{"formula": "VTa4NbC6", "sg": "P-3m1", "case": "neutral vanadium-on-Ta antisite defect (site 1 of 2), 48-site supercell", "xc": "HSE", "average DOS within approximately ±0.4 eV of the Fermi level [states/eV per atom]": 0.273}
{"formula": "SrAu2In", "sg": "R-3m", "case": "Cd substituting for In, 1 in 8", "xc": "HISS", "average DOS within approximately ±0.4 eV of the Fermi level [states/eV per atom]": 0.367}
{"formula": "Ni9SiSb2", "sg": "P4/mmm", "case": "point defect Ni(Sb)^×, 48-site supercell", "xc": "r2SCAN+rVV10", "average DOS within approximately ±0.4 eV of the Fermi level [states/eV per atom]": 0.737, "spin polarisation near the Fermi level [%]": -9.49, "total magnetic moment per cell [μ_B]": 1.231, "largest local spin magnetic moment μ_spin [μ_B]": 0.819}
{"formula": "HfGe2", "sg": "C2/c", "case": "Ta substituting for Hf, 1 in 10", "xc": "optB86b-vdW", "average DOS within approximately ±0.4 eV of the Fermi level [states/eV per atom]": 0.337}